Calculated properties

compound  space group  system  functional  result
mu-Co₆Ta₇  -  -  DFT (r2SCAN)  density 14.62 g/cm3; formation energy ΔE_cp relative to the most competing phases 51 meV per atom; cohesive energy 6.62 eV/atom; DOS(E_F) 0.95 per eV per atom
ReBe₃₅O₃₆  Cm  -  DFT (r2SCAN)  density 3.52 g/cm3; formation energy ΔE_cp relative to the most competing phases 119 meV per atom; cohesive energy 6.18 eV/atom
SnGa₂MgN₄  I-4  -  DFT (r2SCAN)  density 5.60 g/cm3; formation energy ΔE_cp relative to the most competing phases 34 meV per atom; cohesive energy 4.27 eV/atom
Ni5Sb  I4/mmm  no spin  r2SCAN+rVV10  density 9.10 g/cm3; cohesive energy 4.26 eV/atom; DOS(E_F) 1.098 per eV per atom
In8(AsBrF5)(AsF6)7  P1  -  DFT (r2SCAN)  density 4.11 g/cm3; formation energy ΔE_cp relative to the most competing phases 295 meV per atom; cohesive energy 3.50 eV/atom
Zn₂GeSiP₄  I-4  -  r2SCAN+rVV10  density 3.84 g/cm3; formation energy ΔE_cp relative to the most competing phases 0 meV per atom; cohesive energy 3.64 eV/atom
Nb₇BaO₉  P4/mmm  -  DFT (PBEsol)  density 7.18 g/cm3; formation energy ΔE_cp relative to the most competing phases -4 meV per atom; DOS(E_F) 0.28 per eV per atom
Ba₂₄Te₁₅SO₇₂  P3m1  -  DFT (r2SCAN)  density 6.24 g/cm3; formation energy ΔE_cp relative to the most competing phases 34 meV per atom; cohesive energy 4.74 eV/atom
LiMn(CO3)2  P-1  -  r2SCAN+rVV10  density 3.33 g/cm3; formation energy ΔE_cp relative to the most competing phases -25 meV per atom; cohesive energy 5.57 eV/atom
Cu₂RhLi  Cmmm  -  DFT (r2SCAN)  density 8.01 g/cm3; formation energy ΔE_cp relative to the most competing phases 17 meV per atom; cohesive energy 3.78 eV/atom; DOS(E_F) 0.60 per eV per atom
D019 GaTi₃  -  no spin  DFT (r2SCAN)  density 5.48 g/cm3; cohesive energy 4.57 eV/atom; DOS(E_F) 0.603 per eV per atom
Sc₁₆Ge₁₅VO₅₆  R-3m  -  DFT (r2SCAN)  density 5.15 g/cm3; formation energy ΔE_cp relative to the most competing phases 5 meV per atom; cohesive energy 6.05 eV/atom